β-phase PbF2(111), ligand transfer F* + SiHCl(CH3)2 → Cl* + SiHF(CH3)2, which hands Cl to a top Pb atom (originally bonded to 7 F), 1.35 nm² cell / rev-vdW-DF2//r2SCAN+rVV10 (remark: r2SCAN+rVV10 missed its lab check on barriers; a more strongly bound state lies off this path) / overall energy barrier, desorption included (largest energy rise from any state to any later state): 0.60 eV
Zn(C2H5)2* → Zn(C2H5)* + C2H5* on Mo(110) precovered with 5.3 Br atoms/nm², 1.12 nm² cell / harmonic transition-state theory on RPBE//rev-vdW-DF2 (remark: the layer rearranges into a higher form than its reference, and a lower one may exist; may be too fast, as any rise to the separated fragments isn't counted; the reactant is unbound in this method, so this means little) / base-10 logarithm of the forward reaction rate constant in s⁻¹ at 200 °C: 13.0 / base-10 logarithm of the forward reaction rate constant in s⁻¹ at 300 °C: 13.1 / base-10 logarithm of the forward reaction rate constant in s⁻¹ at 400 °C: 13.1
second transition state (TS2) of Si–Si bond oxidation by the ClO⁻ anion in water, SiH(SiH3)F–SiH3 cluster model of Si, 3 further explicit waters, etchant at 1 mol/L, multistep oxidation; at this point: Si-O forms, Si-Si breaks and O-Cl breaks / ωB97M-V/SMD//B3LYP-D4 / Wiberg bond order between the central Si and the leaving Si: 0.70 / IAO atomic charge at the Si centre: 0.89 e / q_IAO(leaving Si): 0.36 e
Rh(MeCp)(chd) adsorbed on Rh(211) precovered with 1.7 (MeCp) per nm², 1.78 nm² cell, chd: 1,3-cyclohexadiene / rev-vdW-DF2 (remark: an adsorbed state may be short-lived; the layer has a lower arrangement that the search missed) / Bader net charge Q_ads: 0.02 e / work function shift upon adsorption: -0.45 eV / highest unscaled harmonic adsorbate frequency ω_max: 3113 cm^-1
surface step Al(CH3)2(C5H5)* → Al(CH3)(C5H5)* + CH3* on CoAl(110), Al/Co-terminated / r2SCAN+rVV10//rev-vdW-DF2 (remark: the same calculation in rev-vdW-DF2 missed its lab check; an adsorbate's ring lies on the surface, and has nearly left its metal; no saddle, as the path falls straight to the products; the slab's lower magnetic state isn't used) / maximum energy along the proposed reaction path, relative to the adsorbed reactant: 0.07 eV
amorphous oxide of In and Ga in the atomic ratio 2:1, O atom (bonded to 2 In and 2 Ga; 3.83 Å from the defect) at an O vacancy (charge +2; the missing O was bonded to 1 In and 2 Ga; nearest metals Ga at 2.1 Å, In at 2.2 Å, Ga at 2.6 Å, Ga at 2.8 Å and In at 3.6 Å) / r2SCAN meta-GGA (remark: such values missed their lab check; a learned potential made the glass; includes a lasting rearrangement of the glass; the sign means little, as η is near 1) / ¹⁷O quadrupolar coupling constant C_Q: -1.43 MHz / EFG asymmetry parameter η: 0.90
(0001) face of β-Si3N4 bearing 6.0 NH2 and 6.0 NH per 100 Å², reaction N-H* + N-Si(NH2)3* → (N)2Si(NH2)2* + NH3 (condensation; following N-H* + SiCl4 → N-SiCl3* + HCl and then N-SiCl3* + NH3 → N-SiCl2(NH2)* + HCl and then N-SiCl2(NH2)* + NH3 → N-SiCl(NH2)2* + HCl and then N-SiCl(NH2)2* + NH3 → N-Si(NH2)3* + HCl; the grafted Si is bonded to one NH of the surface), 1.50 nm² cell / HSE06-D3(BJ)//r2SCAN+rVV10 (remark: not checked against measurements; includes a rearrangement after desorption; the by-product is still bonded) / energy change on desorption of the product molecule (adsorbed → gas): -1.17 eV
vitreous InGaZnO4, reaction Zn-O + H2S → Zn-SH + H-O of one molecule with one Zn-O bond, at one 1.92 Å bond picked as typical, with the attacked Zn bonded to 4 O, and the leaving O to 1 Ga, 1 Zn and 1 In at angles of 110° and 113° to the bond / r2SCAN+rVV10 (remark: a learned potential made the glass; other bonds change too) / ZPE correction to the energy of the reactant complex (relative to the isolated molecule and pristine glass): 0.16 eV / change in zero-point energy from the isolated gas molecule and empty glass to the transition state: 0.08 eV / ZPE(products) − ZPE(free reactant molecule) − ZPE(empty glass): 0.19 eV
ordered In0.25Al0.75P in P-43m, #215, Ru(Al) defect, an ordered alloy, in the growth that favours it most, with chemical potentials relative to the elements of -0.72 eV for Ru and -0.82 eV for Al / r2SCAN with HSE06 band edges (remark: not checked against measurements) / defect formation energy at the valence band maximum (q = +3): 2.02 eV / defect formation energy at the valence band maximum (q = +2): 1.46 eV / defect formation energy at the valence band maximum (q = +1): 1.44 eV / defect formation energy at the valence band maximum (q = 0): 2.51 eV / defect formation energy at the valence band maximum (q = -1): 4.33 eV / defect formation energy at the valence band maximum (q = -2): 6.66 eV
two-Si-backed N dangling-bond trap near Si3N4 on polar-face GaN, 2.4 Å into the amorphous Si3N4 from interface 2, the N face, (000-1), of GaN against Si3N4, total charge 0, reaction: N• + H2 → N-H + H / RPBE (remark: one path at one site in one model; not checked against measurements) / energy of the separated products relative to the separated reactants: 0.72 eV
wet-etch step hydrolysing the Ge-H bond of GeH2(GeH3)-H (Ge cluster model) with water and assisting H3PO4, 3 further explicit waters, etchant at 1 mol/L, direct path with no adduct / LC-ωPBE-D3(BJ)/SMD//B3LYP-D4 (remark: this method missed its lab check) / relative Gibbs energy of the pre-reactive complex (25 °C, separated reactants as zero): 29.1 kJ/mol / ΔGTS relative to the free reactants at 25 °C (Ge–O formed, Ge–H broken, 2 H transferred): 155.0 kJ/mol / ΔG(separated reactants → product complex) at 25 °C: 32.7 kJ/mol
amorphous In-Ga-Zn-O (In:Ga:Zn = 2:1:3), Zn atom (bonded to 3 O; to 5 O without the defect; 2.33 Å from the defect) at an O vacancy holding two H (charge +2; as one H on metal and a hydroxyl; the missing O was bonded to 1 Ga and 3 Zn; nearest metals Zn at 1.9 Å, Zn at 2.0 Å, Zn at 2.3 Å, Ga at 3.1 Å and Zn at 3.4 Å) / r2SCAN meta-GGA (remark: not checked against measurements; a learned potential made the glass; without the cell's charged background, about 0.2 eV higher per unit of positive charge; with the core hole its sign may differ) / ΔEB(Zn 1s, initial state) with respect to the pristine-film Zn average: 0.57 eV / initial-state contribution to the Zn 1s binding energy shift, referenced to the same atom with no defect present: 0.81 eV
α-cristobalite SiO2(101) with 4.9 single silanols per nm², C atom (in C8H19HfN2; bonded to H, N, C and Hf) of the adsorbed product of the step O-Hf(NEt2)3* → O-Hf(NEt2)(NEtCHMe)* + HNEt2 (earlier: Hf(NEt2)4 binds at O-H and loses NEt2 as HNEt2), coverage 0.61 per nm² / PBEsol ΔSCF on r2SCAN+rVV10 geometries (remark: not checked against measurements; the product may have lower forms) / core-level C 1s binding-energy shift (relative to C bonded to 2 H, N and C in gaseous Hf(NEt2)4, a mean over 8 such atoms): -1.75 eV
amorphous oxide of In and Zn in the atomic ratio 1:2, O atom (bonded to 2 In and 2 Zn; 2.88 Å from the defect) at an O vacancy (charge 0; the missing O was bonded to 2 In and 2 Zn; nearest metals In at 1.7 Å, Zn at 2.1 Å, Zn at 2.4 Å, In at 2.6 Å and Zn at 3.2 Å) / LAK on r2SCAN geometries (remark: such values missed their lab check; a learned potential made the glass; it may ionize in a larger cell) / ¹⁷O quadrupolar coupling constant C_Q: 0.69 MHz
vitreous Y2Si2O7, one Ar atom / PBE0-D3(BJ) on r2SCAN+rVV10 geometries (remark: not checked against measurements; a learned potential made the glass) / E(host + gas) − E(host) − E(free gas) at the most stable site (median of 5 cells): 0.52 eV
hafnon (hafnium orthosilicate), Y(Hf)-H(i), charge -1, spin 1/2, about C1 symmetry, nucleus: Si with 4 O at 1.62 to 1.65 Å, 1.87 Å from the atom with the most spin / HSE06 hybrid DFT (remark: this charge is never the stable one) / local spin population from Voronoi analysis: 0.002 electrons / s-projected spin magnetization within the atom's PAW sphere: -0.003 electrons / integrated p spin density inside the atomic PAW sphere: -0.003 electrons / d-orbital spin population in the atom's PAW sphere: 0.005 electrons